First-principles data

| crystal | symmetry | case | theory | remark | result |
|---|---|---|---|---|---|
| 4H-SiC | #186 | tungsten-for-carbon substitution (WC), 4H polytype, hexagonal (h) C site, charge +2, W relaxed off the site, like an interstitial beside a vacancy, no free-carrier scattering, 1e20 defects/cm³ | PBEsol (partly with r2SCAN force constants) + T-matrix and Boltzmann transport | the same calculation in r2SCAN missed its lab check on dopants that give free carriers; the defect's scattering is probably a little low; from a small supercell, whose images affect the defect strongly | lattice thermal conductivity at 300 K (perpendicular to c) 79.0 W/(m K); lattice thermal conductivity at 300 K (along c) 77.6 W/(m K) |
| beta-Ga2O3 | C2/m | Ni on Ga's site, octahedral Ga site, charge +1, no free-carrier scattering, 1e20 defects/cm³, axes b < c < a | HSE06 (partly with r2SCAN force constants) + T-matrix and Boltzmann transport | the same calculation in r2SCAN missed its lab check on dopants that give free carriers; the defect's scattering is probably a little low; the change in the bonds probably reaches beyond the atoms calculated | lattice thermal conductivity at 300 K (along a) 11.7 W/(m K); lattice thermal conductivity at 300 K (along b) 18.6 W/(m K); lattice thermal conductivity at 300 K (perpendicular to a and b) 15.7 W/(m K) |